Calculated properties

[DFT-r2SCAN] tetragonal CaMg14Hf (P4/mmm, tetragonal): mean Bader charge (Ca) = 1.15 e, mean Bader charge (Mg) = 0.30 e, mean Bader charge (Hf) = -5.31 e
[r²SCAN+U] monoclinic NaPuO(PO4) (C2/c, monoclinic): mean Bader charge (Na) = 0.91 e, mean Bader charge (Pu) = 2.54 e, mean Bader charge (P) = 3.87 e, mean Bader charge (O) = -1.46 e
[DFT-r2SCAN] orthorhombic V3FeRh4 (Pmc21, orthorhombic): mean Bader charge (V) = 1.13 e, mean Bader charge (Fe) = 0.46 e, mean Bader charge (Rh) = -0.96 e
[DFT-r2SCAN] tetragonal Sc4TaCo5 (P4/mmm, tetragonal): mean Bader charge (Sc) = 1.44 e, mean Bader charge (Ta) = 0.95 e, mean Bader charge (Co) = -1.34 e
[DFT-r2SCAN] Sc6FeSn2 (P-62m): mean Bader charge (Sc) = 1.32 e, mean Bader charge (Fe) = -3.25 e, mean Bader charge (Sn) = -2.34 e
[r²SCAN+rVV10] C8H18Cd2Cl4N2O6 (P21/c): mean Bader charge (N) = -1.09 e, mean Bader charge (H) = 0.27 e, mean Bader charge (Cd) = 1.28 e, mean Bader charge (C) = 0.63 e, mean Bader charge (O) = -1.27 e, mean Bader charge (Cl) = -0.67 e
[r²SCAN+U] triclinic Li3Mn3TiO8 (P-1, triclinic): mean Bader charge (Li) = 0.91 e, mean Bader charge (Mn) = 1.79 e, mean Bader charge (Ti) = 2.33 e, mean Bader charge (O) = -1.30 e
[DFT-r2SCAN] orthorhombic YMnAl4 (Pmma, orthorhombic): mean Bader charge (Y) = 1.52 e, mean Bader charge (Mn) = -3.48 e, mean Bader charge (Al) = 0.49 e
[DFT-r2SCAN] HfZrNi2Sn2 (Pm): mean Bader charge (Hf) = 1.60 e, mean Bader charge (Zr) = 1.56 e, mean Bader charge (Ni) = -1.17 e, mean Bader charge (Sn) = -0.40 e
[r²SCAN+rVV10] monoclinic Fr3Rb2Br5 (C2/m, monoclinic): mean Bader charge (Fr) = 0.84 e, mean Bader charge (Rb) = 0.85 e, mean Bader charge (Br) = -0.84 e
[DFT-r2SCAN] Rh4Ir5 (I4/mmm): mean Bader charge (Rh) = 0.07 e, mean Bader charge (Ir) = -0.06 e
[r²SCAN+U+rVV10] Pb2MnSnBr8 (P2/m): mean Bader charge (Pb) = 1.21 e, mean Bader charge (Mn) = 1.37 e, mean Bader charge (Sn) = 1.23 e, mean Bader charge (Br) = -0.63 e